formula & symmetry & case & theory & result & measured \\
\hline
cubic K$_2$Pb$_2$O$_3$ & #199 & - & HSE06 & calculated energy band gap 2.34 eV & - \\
AlO(OH) & Pmn21 & - & r2SCAN+rVV10, at 0 K, by one route & P$_s$ 21.7 μC cm⁻² & - \\
Zn2W3O8 & P63mc & - & r²SCAN & volume 11.1 Å³/atom & - \\
hexagonal YPO4 & P6222 & temperature: 300 & r²SCAN & maximum directional lattice thermal conductivity at 300 K from the Boltzmann transport equation with r2SCAN 4.79 W/(m·K); lattice thermal conductivity along the least conductive direction at 300 K (r2SCAN) 2.93 W/(m·K); maximum-to-minimum directional phonon thermal conductivity ratio at 300 K from the r²SCAN functional 1.6; average lattice thermal conductivity κ$_L$ at 300 K without isotope scattering (Boltzmann transport equation, r2SCAN) 3.56 W/(m·K); mean fractional phonon linewidth ⟨Γ/ω⟩ at T = 300 K from r²SCAN 2.0 %; relative coherence contribution to the lattice thermal conductivity at 300 K (BTE, r2SCAN) 10 % & - \\
rhombohedral LiTi$_2$SbO$_6$ & #146 & - & r²SCAN & ΔE$_f$ -2.62 eV atom⁻¹ & - \\
YCrS3 & Pnma & - & r²SCAN & volume 18.2 Å³/atom & - \\
VW2B4 & Immm & - & r²SCAN & volume 9.3 Å³/atom & - \\
monoclinic CaCdI$_4$ & #10 & - & HSE06 & calculated smallest direct gap 3.39 eV & - \\
monoclinic Rb$_2$MgGeBr$_6$ & #14 & - & HSE06 & calculated energy band gap 3.79 eV & - \\
famatinite Cu$_3$SbS$_4$ & - & - & r2SCAN+rVV10 & ΔE$_f$ -0.31 eV atom⁻¹ & formation enthalpy = -0.259 eV/atom (298 K, EMF) \\
hexagonal BaPdHg & #194 & - & r²SCAN & ΔE$_f$ -0.64 eV atom⁻¹ & - \\
hexagonal ScBC & #187 & - & r²SCAN & r2SCAN resistivity of a square wire of width 8 nm at 300 K 21.8 μΩ-cm & - \\
triclinic Sr$_2$ZrSi$_3$O$_{10}$ & #2 & - & r²SCAN & volume 12.0 Å³/atom & - \\
orthorhombic Na$_2$SiAs$_2$ & #72 & temperature: 300 & Boltzmann equation in PET-OMAD, on a structure that the potential relaxed and DFT didn't & relative coherence contribution to the lattice thermal conductivity at 300 K (BTE, machine-learned potential) 16 %; proportion of heat-carrying phonon scattering due to 4-phonon interactions at 300 K (Peierls-Boltzmann equation, machine-learning force field) 21 %; phonon MFP at 50% of cumulative κ$_L$ at 300 K from the Boltzmann transport equation with an MLIP 9.9 nm & - \\
β-MgMoO4 & C2/m & - & G0W0 from r2SCAN, before the exciton & calculated E$_g$ (G0W0, no excitonic correction) 6.45 eV & - \\
TlCu3S2 & C2/m & - & r²SCAN & electronic contribution to the dielectric constant 11.52; wavenumber of the lowest optical phonon at the Γ point -19 cm⁻¹; highest zone-centre phonon wavenumber with the longitudinal-optical (LO) correction 328 cm⁻¹ & - \\
tetragonal MgAlGe & #129 & wavelength: 250, thickness: 10 & PBEsol & minimum ħω_p over polarizations 5.33 eV; second-largest principal plasma energy ħω_p as a fraction of the largest 1; reflectance (250 nm) 81 %; LSPR quality factor −ε′/ε″ (λ = 250 nm) 2.60; lightness in CIE L*a*b* colour space 82; a* (redness/greenness) -5 & - \\
CsPbSb & Imm2 & temperature: 600, doping: 20 & r²SCAN & transport effective mass of electrons for n = 10²⁰ cm⁻³ at 600 K 0.76 m_0; Fermi surface complexity factor at 600 K for an electron concentration of 10²⁰ cm⁻³ 6.1; (S²σ)_max for electron doping along the highest-PF axis (CRTA, τ = 10 fs, T = 600 K) 104.3 μW/(cm K²); transport effective mass of holes for p = 10²⁰ cm⁻³ at 600 K 0.44 m_0; p-type Fermi surface complexity factor N$_v$*K* at 10²⁰ cm⁻³ and 600 K 6.8; peak thermoelectric power factor (PF) for holes along the most favourable axis at 600 K with a constant relaxation time of 10 fs 144.4 μW/(cm K²) & - \\
cubic Li$_2$AuIn & #216 & - & PBEsol & square-wire resistivity ρ (w = 8 nm, T = 300 K) 20.9 μΩ-cm & - \\
monoclinic Ba$_2$TiO$_4$ (barium orthotitanate) & #12 & - & PBEsol & net magnetic moment μ 0.00 μB per atom & - \\
monoclinic InBr$_3$ (indium(III) bromide) & #12 & - & vdW-DF-cx & net magnetic moment μ 0.00 μB per atom & - \\
trigonal SnNb$_2$CCl$_2$ & #164 & - & PBEsol & theoretical density 5.61 g/cm³; electronic DOS g(E$_F$) 0.28 per eV per atom & - \\
tetragonal La$_3$Hg$_4$Ge & #140 & - & a learned potential, which relaxed it where DFT didn't & average atomic volume at the MLIP-relaxed geometry 26.58 Å³/atom; E$_{form}$ (relaxed and evaluated with an ML potential) -0.659 eV atom⁻¹; MLIP hull distance at the MLIP-optimized geometry 55 meV/atom & - \\
monoclinic Cu2GeS3 & Cc & - & an optimally tuned hybrid (PBE-based) & tuned fraction of short-range exact exchange 24.8 %; ⟨r²⟩ − ⟨r⟩² of the Wannier function used for tuning 3.22 Å² & - \\